Simulation summary

crystal  space group  method  distance from Ga to O (the 3 nearest O) [Å]  stretching force constant between Ga and O (the 3 nearest O) [eV/Å²]  distance from Ga to O (the 4th to 6th nearest O) [Å]  stretching force constant between Ga and O (the 4th to 6th nearest O) [eV/Å²]
alpha-Ga2O3  R-3c  DFT (PBEsol)  1.93  6.1  2.08  1.3